* K3TiTa2O9 (P-3m1), neutral Ta vacancy defect, supercell of 30 atoms: r2SCAN-L (remark: doubtful: the cell, or its vacuum, may be too small for this result) density of states within about 0.4 eV of the Fermi level 0.395 states/eV per atom
* Nb8N (P42/mnm): DFT-PBEsol density of states within about 0.4 eV of the Fermi level 0.877 states/eV per atom
* HfPt7 (C2/m): DFT-PBEsol density of states within about 0.4 eV of the Fermi level 0.811 states/eV per atom
* InTe (Fm-3m), Pt substituting for In, 1 in 16: r2SCAN+SOC density of states within about 0.4 eV of the Fermi level 0.415 states/eV per atom
* AlB2-type HfB2 (P6/mmm), Cr substituting for Hf, 25% Cr: DFT-PBEsol density of states within about 0.4 eV of the Fermi level 0.327 states/eV per atom
* AuCu3 (I4/mmm), Li substituting for Cu (site 1 of 2), 1 in 24: DFT (LDA) density of states within about 0.4 eV of the Fermi level 0.270 states/eV per atom
* Hf4NbZn5 (P4/mmm): DFT-PBEsol density of states within about 0.4 eV of the Fermi level 0.574 states/eV per atom
* La2Rh4ZnGa3 (P-4m2), neutral Ga vacancy defect (5-fold site), supercell of 30 atoms: HISS density of states within about 0.4 eV of the Fermi level 0.343 states/eV per atom
* HfSTe (P-3m1), I replacing Te, on 1 of 8 sublattice sites: optB88-vdW density of states within about 0.4 eV of the Fermi level 0.329 states/eV per atom
* Hf4O (Pm-3m), Zr replacing Hf (14-fold site), on 1 of 32 sublattice sites: HISS density of states within about 0.4 eV of the Fermi level 0.447 states/eV per atom
* Mo2Mn2VCo (C2/m): WC density of states within about 0.4 eV of the Fermi level 1.231 states/eV per atom, energy of mixing from Mo2Mn3Co and Mo2V3Co in the R-3m structure -36.76 meV/atom
* 1T-TaS2, Zr replacing Ta, x_Zr = 25%: r2SCAN+D3(BJ)-ATM density of states within about 0.4 eV of the Fermi level 0.431 states/eV per atom
* WRuGe2 (Fm-3m), neutral W-on-Ge antisite, 32-atom cell: DFT-HSE06 density of states within about 0.4 eV of the Fermi level 0.785 states/eV per atom
* W2Rh3Co3 (P-6m2): DFT-HSE06 density of states within about 0.4 eV of the Fermi level 0.343 states/eV per atom, spin polarisation near the Fermi level 1.30 %, largest spin moment on one atom 1.793 μB
* Si6C (R3m): DFT (LDA) density of states within about 0.4 eV of the Fermi level 0.106 states/eV per atom
* La3Te2S (P-3m1): DFT (LDA) density of states within about 0.4 eV of the Fermi level 0.683 states/eV per atom
* Y2CuNi3Ge4 (P-4m2), As replacing Ge (site 2 of 3), on 1 of 12 sublattice sites: DFT-r2SCAN density of states within about 0.4 eV of the Fermi level 0.433 states/eV per atom
* Sr2Ni4SnSb3 (P-4m2), neutral Sn-on-Sr antisite defect, supercell of 30 atoms: N12 density of states within about 0.4 eV of the Fermi level 0.565 states/eV per atom
* YHfGe (P4/nmm), neutral Hf vacancy defect, supercell of 24 atoms: DFT-PBEsol density of states within about 0.4 eV of the Fermi level 0.933 states/eV per atom
* ScCrO4 (I41/amd), Mn substituting for Cr, 1 in 6: DFT-HSE06 density of states within about 0.4 eV of the Fermi level 0.001 states/eV per atom, net spin moment of the cell 7 μB, largest spin moment on one atom 1.629 μB
* Pt6ZnSb (P4/mmm), Pd replacing Pt (next to 8 Pt, 2 Sb and 2 Zn), on 1 of 24 sublattice sites: DFT-HSE06 density of states within about 0.4 eV of the Fermi level 0.392 states/eV per atom
* alpha-Ti (P63/mmc), La substituting for Ti, 1 in 36: r2SCAN+SOC density of states within about 0.4 eV of the Fermi level 1.179 states/eV per atom
* Sc3SnCN (P-3m1): mBEEF density of states within about 0.4 eV of the Fermi level 0.344 states/eV per atom
* La2Ir5B4 (Fmmm), Ag replacing Ir (site 2 of 3), on 1 of 15 sublattice sites: DFT-HSE06 density of states within about 0.4 eV of the Fermi level 0.276 states/eV per atom
* PdAu4In (C2/m), neutral In vacancy defect, supercell of 36 atoms: DFT-PBEsol density of states within about 0.4 eV of the Fermi level 0.319 states/eV per atom
* V3Cr2Al2 (R-3m), neutral Al-on-Cr antisite, 28-atom cell: DFT-r2SCAN (remark: doubtful) density of states within about 0.4 eV of the Fermi level 0.642 states/eV per atom, spin polarisation near the Fermi level 18.77 %, net spin moment of the cell 3.069 μB, largest spin moment on one atom 2.188 μB
* Zr4Zn2In5 (P2/m), neutral interstitial Zn, supercell of 33 atoms: DFT-HSE06 density of states within about 0.4 eV of the Fermi level 0.258 states/eV per atom
* La2AsTe (P4/mmm): r2SCAN+SOC density of states within about 0.4 eV of the Fermi level 0.450 states/eV per atom
* Hf3Au5 (P4/mmm): AM05 density of states within about 0.4 eV of the Fermi level 0.534 states/eV per atom
* YAg6Al4 (P-6m2), neutral Ag interstitial, 33-atom cell: r2SCAN+SOC density of states within about 0.4 eV of the Fermi level 0.274 states/eV per atom
* Ta3WS6Te2 (P1), neutral S vacancy defect (site 4 of 6), supercell of 24 atoms: rev-vdW-DF2 density of states within about 0.4 eV of the Fermi level 0.512 states/eV per atom
* TiMo3Se8 (Pmm2): DFT-r2SCAN density of states within about 0.4 eV of the Fermi level 0.324 states/eV per atom